Calculated properties

- KTlCl$_2$ in Fm$\bar{3}$m, no. 225: PBEsol+SOC orientationally averaged effective hole mass (harmonic average) 1.525 mₑ
- NiSn(10$\bar{1}$0) in P6/mmm, no. 191, slab thickness = 10.6 Å: HISS calculated VBM–CBM gap 0.00 eV
- Ca$_5$Mg$_4$Y(101) in P4/mmm, no. 123, slab thickness = 15.2 Å: r2SCAN density of states within about 0.2 eV of the Fermi energy 1.083 states/eV per atom
- CdAl$_4$SbAs$_3$Se in Pm, no. 6: r2SCAN (remark: doubtful: it includes the strain energy of another functional's geometry) ΔH$_f$ -0.56 eV atom⁻¹
- TaPd$_9$Sb$_2$ in P4/mmm, no. 123, neutral $\mathrm{V_{Sb}}$ center, 24-atom host supercell: HSE06 density of states within about 0.4 eV of the Fermi energy 0.305 states/eV per atom
- CrCoGe in P6$_3$/mmc, no. 194: TM density of states within about 0.4 eV of the Fermi energy 0.759 states/eV per atom, DOS spin polarization near E$_F$ 1.83 %, maximum spin magnetic moment on a single atom 2.451 μB
- Ta3B4 in Immm, Ga substituting for B (9-fold site), 1 in 20: PBEsol density of states within about 0.4 eV of the Fermi energy 0.281 states/eV per atom
- Sr$_2$MgPoO$_6$ in C2/m, no. 12, $\mathrm{Te_{Po}}$ center, sublattice concentration 1/4: HSE06 (remark: doubtful: the cell isn't fully relaxed) calculated largest eigenvalue gap in the neighborhood of the Fermi level 3.076 eV, calculated electronic gap between occupied and empty levels 3.076 eV
- Y$_3$Bi$_2$S in P$\bar{3}$m1, no. 164: HSE06 (remark: doubtful: it includes the strain energy of another functional's geometry) ΔH$_f$ -1.43 eV atom⁻¹
- Ga$_2$Al$_4$AsSb$_5$ in C2, no. 5, $\mathrm{Te_{Sb}}$ center (site 2 of 5), sublattice concentration 1/15: HSE06 (remark: doubtful) ΔE$_{sub}$ 0.43 eV
- Ta2WMoS8 in P3m1, Sb substituting for Ta (site 1 of 2), 1 in 6: r2SCAN+rVV10 density of states within about 0.4 eV of the Fermi energy 0.289 states/eV per atom
- Ra$_2$Si in Fm$\bar{3}$m, no. 225: r2SCAN (remark: doubtful: the gap is so narrow that the bands may be crossed or inverted) calculated VBM–CBM gap 0.08 eV
- Zn5Se2Te3 in Imm2: HSE06 ΔH$_f$ -0.70 eV atom⁻¹
- Cu$_2$CoSiO$_5$ in C2/m, no. 12, $\mathrm{In_{Co}}$ center, sublattice concentration 1/4: PBEsol (remark: doubtful) ΔE$_{sub}$ -1.45 eV
- La$_3$CrAl$_3$Ge$_2$ in P$\bar{6}$2m, no. 189: SevenNet-l3i5 (machine-learned potential) Hill-averaged shear modulus G$_H$ 30.63 GPa, Hill-averaged Young's modulus 80.28 GPa, C11 91.30 GPa, C12 52.17 GPa, C13 55.48 GPa, C33 141.0 GPa
- RuRh$_2$Pt in I4/mmm, no. 139: PBEsol density of states within about 0.2 eV of the Fermi energy 1.108 states/eV per atom, average Fermi velocity 4.720 10⁵ m/s, Hill-averaged shear modulus G$_H$ 182.4 GPa, Hill-averaged Young's modulus 457.2 GPa, C11 490.5 GPa, C12 222.2 GPa